First-principles data

* Mo3S3Te5W (space group #6): DFT (PBE) (remark: doubtful) conduction-band effective mass 0.62 m_e
* Mg2N4SiSn (space group #82), (001) biaxial strain, ε = -2%: DFT (PBEsol) conduction-band effective mass 0.26 m_e
* zirconium orthogermanate (space group #65): DFT (PBE) conduction-band effective mass 0.35 m_e
* Mo4S6SeTe (space group #156): rev-vdW-DF2 (remark: doubtful: the gap is so narrow that the bands may be inverted) conduction-band effective mass 0.64 m_e
* Sr2HfZrO6 (space group P4/mmm): DFT (PBEsol) conduction-band effective mass 0.49 m_e
* CdI4Pb (space group #166): PBE+D3(BJ) conduction-band effective mass 0.42 m_e
* sinoite (disilicon dinitride oxide): vdW-DF conduction-band effective mass 0.59 m_e
* dibismuth tritelluride (space group #166), -2.25% biaxial strain in (0001), no Poisson relaxation: DFT (PBEsol) (remark: doubtful: the gap is so narrow that the bands may be inverted) conduction-band effective mass 0.07 m_e; vs experiment: unstrained Bi2Te3 (tetradymite, R-3m): electron mass 0.58 m_e (density-of-states)
* HfO9Pb3Zr2 (space group #65): DFT (PBE) (remark: doubtful) conduction-band effective mass 0.27 m_e
* AlB3N4 (space group #44), pressure: 1 GPa: GFN1-xTB (tight binding) conduction-band effective mass 1.01 m_e
* C4GeSi5 (space group #82): DFT (PBEsol) (remark: doubtful) conduction-band effective mass 0.24 m_e
* Mo4SSe7 (space group #156), (0001) biaxial strain, ε = +1%: r²SCAN+D3(BJ) conduction-band effective mass 0.64 m_e
* HfO8Zr3 (space group #115): DFT (PBE) conduction-band effective mass 0.88 m_e
* C8Si7Sn (space group #6), sheared by +6.75% between the [010] and [001] axes: DFT-LDA conduction-band effective mass 0.35 m_e
* baddeleyite-type hafnium(IV) oxide, (100) biaxial strain, ε = -1%: optB86b-vdW conduction-band effective mass 1.52 m_e
* In2Ga3P4As (space group Imm2), +1.6% biaxial strain in the (010) plane, other dimensions held: DFT (PBE) conduction-band effective mass 0.04 m_e